{"formula": "NiAs-type IrSn", "xc": "SOGGA", "remark": "doubtful: it includes the strain energy of another functional's geometry", "E_f [eV per atom]": -0.2}
{"formula": "PbGe3C", "sg": "Imm2", "xc": "r2SCAN-L", "remark": "doubtful: it includes the strain energy of another functional's geometry", "E_f [eV per atom]": 0.4}
{"formula": "AsErPPd", "sg": "P4/nmm", "xc": "r²SCAN", "E_f [eV per atom]": -1.0}
{"formula": "YLuNi4Sb2 (yttrium lutetium nickel antimonide)", "sg": "P-3m1", "case": "2:2 superlattice", "xc": "PET-OMat-S (machine-learned potential)", "E_f [eV per atom]": -0.6}